DFT-PBEsol predicts that VPdGeSi in Pmn2₁, orthorhombic (remark: without LO-TO splitting) has a highest phonon wavenumber at q = 0 (without LO–TO splitting) of 386 1/cm.